LDA predicts that CuGaSeTe (I2₁2₁2₁, #24) (+2% biaxial strain parallel to (001)) has a largest Se–ligand distance in the first coordination shell of 2.462 Å and a strain along the (001) plane normal of -2.390 %.

B3PW91 predicts that wurtzite AlN (P63mc) (+3% uniaxial strain along [11-20], other dimensions held) has a calculated direct band gap of 5.676 eV. In the lab, unstrained AlN (2H, P63mc) shows a band gap of 6.2 eV (direct).